DFT results

Task: estimate the DFT-r2SCAN result for AlBN2 in R3m (+2% biaxial strain in the (0001) plane).
Answer: effective mass of electrons 0.41 m₀

Q: What does DFT-PBEsol give for SiO₂ in P6₂22 (-0.75% biaxial strain in the (10-10) plane)?
A: The effective mass of electrons is 0.53 m₀.
Experimentally, SiO2 (amorphous) has an electron mass of 0.5 m_e (film, tunnelling effective mass, thermally grown thin oxide, Fowler-Nordheim tunnelling).

Q: What does DFT-PBEsol give for MgTiO3 in P4mm (remark: doubtful)?
A: The effective mass of electrons is 1.02 m₀.

Task: estimate the DFT (LDA) result for an atomically thin sheet of SbCl₃.
Answer: effective mass of electrons 0.66 m₀